At the HSE06-D3(BJ)//r2SCAN+rVV10 level, tricarbonyl(cycloheptatriene)molybdenum adsorbed on a full inhibitor layer of ethanol (bound by EtOH + OH* → C2H5O* + H2O; 5.4 per nm²), less one molecule per cell, on amorphous Al2O3 with 7.2 OH per nm² (1.11 nm² cell) (remark: not checked against measurements; one patch of a glass that a learned potential made; the slab has a lower form) shows an adsorption energy of the intact molecule, negative when bound of -0.95 eV.
At the optB88-vdW//r2SCAN+rVV10 level, bis(2,4-dimethylpentadienyl)ruthenium adsorbed on a full inhibitor layer of acetic acid (bound by AcOH + OH* → C2H3O2* + H2O; 3.4 per nm²) on a-SiO<sub>2</sub> with a surface OH coverage of 4.1 per nm² (supercell area of 1.45 nm²) (remark: not checked against measurements; one patch of a glass that a learned potential made; the slab has a lower form) shows an adsorption energy of the intact molecule, negative when bound of -1.02 eV.
According to r2SCAN+rVV10, HfI4 adsorbed on amorphous Ta2O5 with 4.7 OH per nm² (1.27 nm² cell) (remark: not checked against measurements; includes a surface proton's move; one patch of a glass that a learned potential made; the slab has a lower form) has an adsorption energy of the intact molecule, negative when bound of -2.59 eV.
According to rev-vdW-DF2//r2SCAN+rVV10, bis(tert-butylimido)bis(dimethylamido)molybdenum adsorbed on a full inhibitor layer of aniline (bound by aniline → C6H6N* + ½ H2; 4.5 per nm²) on bare TiN(100) (1.78 nm² cell) (remark: not checked against measurements; its electronic state is in doubt) has an adsorption energy of the intact molecule, negative when bound of -0.62 eV.